Relaxed structures from a DFT study of these cases:
- a Ge vacancy with added H near the interface of pseudomorphic Si0.5Ge0.5 on Si(001)
- a Ge vacancy near the interface of pseudomorphic Si0.5Ge0.5 on Si(001)

They can include metastable forms and reference structures, such as a clean host or a free molecule. Learned potentials proposed many of the starting structures, and made any amorphous part.

A periodic cell (Ge59HSi180, charge -3), relaxed in HSE06:
240
Lattice="12.174 0 0 0 12.174 0 0 0 33.1968" pbc="T T T"
Ge 7.913 0.6 0.699
Si 11.595 1.82 0.683
Si 3.049 3.024 0.739
Si 6.675 4.27 0.68
Ge 10.348 5.473 0.677
Ge 1.838 6.671 0.727
Si 5.468 7.97 0.696
Ge 9.122 9.164 0.709
Ge 0.631 10.313 0.708
Si 4.272 11.576 0.734
Ge 0.03 0.025 2.124
Si 3.658 1.211 2.121
Ge 7.255 2.458 2.121
Ge 11.002 3.63 2.113
Si 2.421 4.816 2.125
Ge 6.079 6.116 2.065
Ge 9.792 7.321 2.145
Si 1.233 8.5 2.136
Si 4.899 9.768 2.107
Si 8.487 10.964 2.135
Si 1.871 0.622 3.528
Si 5.448 1.794 3.53
Ge 9.132 3.046 3.541
Si 0.634 4.262 3.536
Ge 4.236 5.478 3.518
Ge 7.904 6.736 3.548
Si 11.645 7.882 3.535
Ge 3.062 9.158 3.523
Si 6.691 10.366 3.519
Ge 10.323 11.559 3.525
Si 6.092 0 4.907
Si 0.032 6.068 4.907
Si 3.653 7.313 4.918
Si 7.294 8.575 4.918
Ge 11.002 9.704 4.927
Si 2.473 11.015 4.921
Ge 9.732 1.215 5.014
Ge 1.228 2.432 4.963
Ge 4.872 3.619 4.964
Ge 8.509 4.88 4.99
Si 7.852 0.623 6.347
Ge 1.854 6.665 6.334
Ge 5.482 7.908 6.312
Si 4.28 11.606 6.285
Si 11.581 1.825 6.403
Si 3.045 3.061 6.386
Si 6.697 4.22 6.379
Ge 10.409 5.479 6.378
Ge 9.13 9.1 6.351
Ge 0.653 10.429 6.36
Si 7.29 2.421 7.743
Ge 4.857 9.79 7.719
Si 0.012 0.047 7.814
Ge 3.665 1.214 7.761
Si 11.001 3.627 7.766
Si 2.462 4.849 7.771
Ge 6.104 6.056 7.781
Si 9.725 7.286 7.784
Ge 1.195 8.524 7.766
Ge 8.574 11.012 7.756
Ge 9.141 3.023 9.133
Si 1.823 0.644 9.183
Si 5.5 1.875 9.153
Ge 0.643 4.244 9.201
Si 4.255 5.443 9.162
Si 7.949 6.667 9.164
Ge 11.531 7.88 9.225
Ge 3.037 9.16 9.2
Ge 6.713 10.375 9.169
Si 10.39 11.597 9.201
Si 4.861 3.647 10.55
Ge 6.138 0.08 10.592
Si 1.231 2.399 10.621
Ge 8.671 4.915 10.604
Si 12.133 6.04 10.632
Ge 3.658 7.261 10.596
Ge 7.334 8.495 10.575
Si 10.918 9.762 10.564
Si 2.394 11.013 10.551
Ge 9.878 1.258 10.655
Si 3.057 3.064 11.941
Ge 6.724 4.246 11.927
Si 7.992 0.638 12.002
Si 1.806 6.614 11.954
Si 5.502 7.877 11.971
Si 9.145 9.155 11.983
Ge 0.569 10.403 11.966
Ge 4.224 11.621 11.953
Ge 11.602 2.196 12.215
Ge 10.568 5.101 12.222
Si 12.132 0.093 13.329
Ge 9.732 7.222 13.279
Ge 1.195 8.473 13.326
Ge 4.883 9.727 13.334
Si 8.578 10.981 13.348
Si 3.628 1.274 13.35
Si 7.338 2.432 13.365
Si 2.364 4.816 13.37
Ge 6.054 6.063 13.418
H 10.295 3.466 14.189
Si 0.355 4.139 14.444
Ge 1.797 0.632 14.738
Si 10.382 11.57 14.734
Ge 5.478 1.837 14.758
Si 4.172 5.437 14.76
Si 7.933 6.665 14.761
Ge 11.513 7.906 14.788
Ge 3.048 9.067 14.777
Ge 6.742 10.381 14.755
Si 9.028 3.05 14.862
Ge 1.176 2.56 16.089
Ge 0.015 5.945 16.067
Si 6.077 0.005 16.182
Ge 9.708 1.191 16.178
Si 4.838 3.673 16.164
Si 8.474 4.881 16.194
Si 3.637 7.232 16.179
Ge 7.314 8.484 16.171
Si 10.949 9.776 16.152
Ge 2.433 10.956 16.174
Si 11.571 1.841 17.537
Si 3.036 3.043 17.533
Si 6.653 4.277 17.539
Si 10.336 5.455 17.52
Si 1.797 6.669 17.523
Si 5.443 7.885 17.544
Si 9.158 9.14 17.546
Si 0.575 10.348 17.55
Si 7.874 0.582 17.571
Si 4.277 11.566 17.559
Si 12.164 0.013 18.899
Si 3.652 1.226 18.902
Si 7.281 2.44 18.898
Si 10.933 3.645 18.903
Si 2.432 4.866 18.901
Si 6.068 6.085 18.924
Si 9.751 7.291 18.885
Si 1.207 8.505 18.884
Si 4.858 9.724 18.903
Si 8.507 10.939 18.922
Si 1.822 0.609 20.259
Si 5.469 1.825 20.273
Si 9.112 3.04 20.265
Si 0.598 4.255 20.254
Si 4.243 5.476 20.278
Si 7.917 6.696 20.255
Si 11.565 7.902 20.26
Si 3.025 9.129 20.26
Si 6.683 10.324 20.274
Si 10.341 11.569 20.265
Si 9.725 1.216 21.629
Si 1.208 2.433 21.621
Si 4.861 3.651 21.634
Si 8.515 4.869 21.624
Si 12.172 6.079 21.625
Si 3.642 7.308 21.63
Si 7.301 8.508 21.634
Si 10.952 9.734 21.618
Si 2.428 10.958 21.623
Si 6.083 12.166 21.625
Si 7.906 0.599 22.991
Si 11.557 1.825 22.984
Si 3.032 3.041 22.988
Si 6.691 4.262 22.989
Si 10.344 5.474 22.986
Si 1.819 6.695 22.99
Si 5.472 7.907 22.991
Si 9.13 9.126 22.987
Si 0.601 10.347 22.984
Si 4.254 11.564 22.984
Si 12.166 -0.001 24.347
Si 3.646 1.216 24.348
Si 7.301 2.432 24.347
Si 9.738 7.3 24.349
Si 1.21 8.523 24.349
Si 4.866 9.738 24.346
Si 10.953 3.651 24.35
Si 2.43 4.868 24.35
Si 6.082 6.084 24.355
Si 8.521 10.95 24.353
Si 1.82 0.61 25.708
Si 5.475 1.825 25.708
Si 9.127 3.039 25.711
Si 0.605 4.263 25.712
Si 4.257 5.473 25.713
Si 7.912 6.692 25.713
Si 11.561 7.914 25.714
Si 3.04 9.131 25.707
Si 6.691 10.343 25.71
Si 10.345 11.563 25.714
Si 9.738 1.216 27.076
Si 1.217 2.438 27.071
Si 4.871 3.648 27.073
Si 8.521 4.864 27.075
Si 12.172 6.089 27.077
Si 3.647 7.303 27.068
Si 7.303 8.518 27.072
Si 10.954 9.739 27.078
Si 2.433 10.959 27.066
Si 6.084 12.172 27.068
Si 7.908 0.607 28.432
Si 11.568 1.827 28.435
Si 3.045 3.045 28.433
Si 6.696 4.255 28.438
Si 10.347 5.476 28.437
Si 1.826 6.7 28.436
Si 5.474 7.905 28.427
Si 9.125 9.132 28.438
Si 0.612 10.352 28.431
Si 4.258 11.566 28.429
Si 0.014 0.004 29.796
Si 3.652 1.218 29.794
Si 7.301 2.427 29.803
Si 10.962 3.651 29.8
Si 2.442 4.874 29.796
Si 6.081 6.081 29.795
Si 9.731 7.302 29.797
Si 1.221 8.532 29.795
Si 4.87 9.734 29.782
Si 8.519 10.962 29.799
Si 11.564 7.918 31.144
Si 10.358 11.574 31.146
Si 1.84 0.606 31.171
Si 5.468 1.828 31.166
Si 9.133 3.037 31.157
Si 0.623 4.255 31.156
Si 4.262 5.48 31.171
Si 7.9 6.696 31.158
Si 3.053 9.134 31.156
Si 6.685 10.349 31.15
Si 9.773 1.222 32.52
Si 1.241 2.436 32.534
Si 4.85 3.649 32.54
Si 8.488 4.855 32.506
Si 0.01 6.092 32.488
Si 3.673 7.32 32.524
Si 7.281 8.525 32.513
Si 10.96 9.747 32.495
Si 2.479 10.959 32.531
Si 6.059 12.165 32.515
